[PBEsol] α-pentatantalum trisilicide: nearest-neighbor distance averaged over all atoms = 2.605 Å, lattice constant a = 9.924 Å, mean radius of the first coordination shell around the tantalum site = 2.930 Å [observed: a = 6.516, c = 11.873 Å (α, Cr5B3 type)]
[r2SCAN+rVV10] LaTeSe2O (P4/nmm), +1.5% biaxial strain in the (001) plane: density of states within about 0.2 eV of the Fermi energy = 0.164 states/eV per atom
[HSE06] orthorhombic Bi₂CdBa₂ (Cmc2₁), at the lattice parameters of Ba₂MgBi₂: calculated minimum direct band gap = 0.449 eV
[BEEF-vdW] orthorhombic AlRh₂Nd₂ (Immm), at 5 GPa: net magnetization = 1.39 μ_B/atom
[r2SCAN] orthorhombic WV₃CN₂ (Imm2): E_f = -0.76 eV per atom
[PBEsol] hexagonal Ba₉Te₂SeC₉ (P6̄2m): hole effective mass m_h* harmonically averaged over directions = 1.471 m_0
[LDA] MnZn6 (Cmmm): density of states within about 0.4 eV of the Fermi energy = 0.506 states/eV per atom, spin polarization near the Fermi level = -33.43 %, maximum atom-resolved spin moment = 2.582 Bohr magnetons
[PET-OMat-S (machine-learned potential)] tetragonal MoNb₅Si₂ (P4̄m2): volume per atom = 16.5 Å3/atom
[PBEsol] trigonal NiLaO₆Br (P312), 120° spin-spiral state: net magnetization = 0.00 μ_B/atom
[HSE06+D3] GaSCl (Amm2): calculated VBM–CBM gap = 3.88 eV
[WC+U] tetragonal AlCrLu₂O₆ (P4/mmm) (remark: not the ground state): maximum atom-resolved spin moment = 2.510 Bohr magnetons
[r2SCAN] orthorhombic Ni₄Pt₃Fe₄Mn (Pmmm): longitudinal wave velocity of the polycrystalline aggregate = 5.111 km/s, transverse sound velocity v_t of the polycrystalline aggregate = 2.714 km/s, θ_D from the mean sound velocity = 386.9 K
[r2SCAN] CaMnO2 (P4/mmm), on the lattice of CaFeO2: net magnetization = 0.91 μ_B/atom
[rMS-RPBEl] tetragonal Pt₂YP₂ (P4/nmm): calculated VBM–CBM gap = 0.00 eV
[optB88-vdW] tetragonal AlRe₂V₃ (P4/mmm): density of states within about 0.2 eV of the Fermi energy = 0.865 states/eV per atom, spin polarization near the Fermi level = 29.92 %, maximum atom-resolved spin moment = 0.635 Bohr magnetons
[vdW-DF-cx] orthorhombic Mn₂FeSi₂ (Immm) (remark: doubtful: it includes the strain energy of another functional's geometry): E_f = -0.20 eV per atom
[r2SCAN] LiCa2AlSe4 (I-4): θ_D from the mean sound velocity = 179.4 K
[HSE06] monoclinic ZrIn₂Se₃ (P2₁/m), (010) biaxial strain, ε = +2.4%: calculated VBM–CBM gap = 0.56 eV
[SCAN] AlPSSe3 (P1) (remark: doubtful: it includes the strain energy of another functional's geometry): E_f = -0.52 eV per atom
[mBEEF] rhombohedral Cu₃Co₂ (R3̄m): net magnetization = 0.71 μ_B/atom
[r2SCAN] HfS (I41md): volume per atom = 17.0 Å3/atom
[SG4] Mg3Cd2ZnSe6 (P3m1): bulk modulus K = 51 GPa
[SG4] orthorhombic GeSn₃TeSe₃ (Amm2): calculated VBM–CBM gap = 0.00 eV
[PBEsol] monoclinic Al₃Ga₂P₅ (Cm), uniaxial strain ∥ [100]: -1.5%: calculated VBM–CBM gap = 1.32 eV
[LDA] orthorhombic PbGe₃S₄ (Pmmm): density of states within about 0.2 eV of the Fermi energy = 0.018 states/eV per atom
[revM11] CsSrBr3 (P4/mbm): strong-absorption onset (α = 10 μm⁻¹) = 10.15 eV, power reflection coefficient at 589 nm = 4.213 %, optical constant n at 589 nm = 1.516, Im(ñ) at 589 nm = 0.000, optical constant n at 193 nm = 1.612, Im(ñ) at 193 nm = 0.000
[r2SCAN] B2 CoGa (Pm-3m), +3.6% uniaxial strain along [001], other dimensions held: mean Fermi velocity ⟨v_F⟩ = 2.779 10⁵ m/s, strain energy = 11.43 meV atom⁻¹, σ_uniaxial (tensile > 0) = 7.842 GPa
[SevenNet-0 (machine-learned potential)] CaBi2ZrO6 (R3): VRH shear modulus G = 26.22 GPa, Young's modulus (Voigt–Reuss–Hill average) = 69.85 GPa, elastic stiffness c11 = 130.4 GPa, elastic stiffness c12 = 79.51 GPa, elastic stiffness c13 = 37.68 GPa, elastic stiffness c33 = 85.84 GPa
[r2SCAN] tetragonal InPd₄Mn₃ (I4/mmm), at 4 GPa (remark: not the ground state): density of states within about 0.2 eV of the Fermi energy = 0.322 states/eV per atom, spin polarization near the Fermi level = -5.69 %, maximum atom-resolved spin moment = 4.176 Bohr magnetons
[PBEsol] hexagonal Lu₂CN₂O₂ (P6₃/mmc): calculated minimum direct band gap = 3.747 eV
[LDA+U] UBi2O6 (P-3m1): static ε_r = 36.8
[PBEsol] Sc4In3N7 (I4/mmm), -0.5% biaxial strain in the (001) plane: hole effective mass m_h* harmonically averaged over directions = 0.478 m_0, strain energy = 0.761 meV atom⁻¹, average in-plane stress (σ_xx + σ_yy)/2 (tensile > 0) = -1.910 GPa